According to PBEsol on HSE06 geometries, the B–C complex (BSi–CN) in beta-trisilicon tetranitride (P63/m, No. 176) (charge -1, spin 1/2, on the N site with 3 Si at a mean 1.73 Å, about Cs symmetry, nucleus: B with 3 N at 1.62 Å and 1 C at 1.64 Å, part of the defect, 1.64 Å from the atom with the most spin) has a ¹¹B isotropic HFCC of -19.4 MHz, a b(¹¹B) (A∥ = a + 2b) of 1.47 MHz, a C_Q(¹¹B) of -1.12 MHz and a Voronoi spin population of the atom of 0.001 electrons.
At the PBEsol on HSE06 geometries level, a B vacancy (VB) in h-boron nitride (P63/mmc, No. 194) (at the measured lattice, charge -1, spin 1, about D3h symmetry, nucleus: B with 3 N at 1.44 to 1.45 Å, 3.3 Å from the atom with the most spin, mean of 6 alike) shows a ¹¹B isotropic HFCC of 0.02 MHz, a b(¹¹B) (A∥ = a + 2b) of 0.35 MHz, a C_Q(¹¹B) of 3.46 MHz and a Voronoi spin population of the atom of 0.000 electrons.
At the DD-PBE0 on HSE06 geometries level, the B–P complex (BSi–PSi) in α-quartz silicon dioxide (charge -1, spin 1/2, about C1 symmetry, nucleus: B with 4 O at 1.46 to 1.49 Å, part of the defect, 2.83 Å from the atom with the most spin) (remark: this charge is never the stable one) shows a ¹¹B isotropic HFCC of -5.54 MHz, a b(¹¹B) (A∥ = a + 2b) of 1.33 MHz, a C_Q(¹¹B) of 0.31 MHz and a Voronoi spin population of the atom of -0.001 electrons.
According to DD-PBE0 on HSE06 geometries, a B interstitial (B(i)) in 4H-carborundum (4H polytype, charge +2, spin 1/2, about C3v symmetry, nucleus: B with 3 C at 1.66 to 1.67 Å and 3 Si at 2.15 Å, part of the defect and with the most spin) has a ¹¹B isotropic HFCC of 237 MHz, a b(¹¹B) (A∥ = a + 2b) of 27.9 MHz, a C_Q(¹¹B) of -0.41 MHz and a Voronoi spin population of the atom of 0.415 electrons.
At the PBEsol on HSE06 geometries level, interstitial B in monoclinic HfO2 (P21/c) (charge 0, spin 1/2, about C1 symmetry, nucleus: B with 2 O at 1.48 to 1.50 Å and 3 Hf at 2.36 to 2.74 Å, part of the defect and with the most spin) (remark: this charge is never the stable one) shows a ¹¹B isotropic HFCC of 82.2 MHz, a b(¹¹B) (A∥ = a + 2b) of 23.8 MHz, a C_Q(¹¹B) of -2.05 MHz and a Voronoi spin population of the atom of 0.371 electrons.